Calculated properties

aqueous [Cu(NO3)2(H2O)2]⁻, tetrahedral, singlet, ligand bound by 2 O; ligand, in any protonation state: nitrate / ωB97M-V/SMD//B3LYP-D4 with no outer waters / HOMO energy -8.365 eV / LUMO energy (may be a diffuse state) 0.667 eV / continuum solvation energy -214.5 kJ/mol / dipole moment (about the center of mass) 5.06 D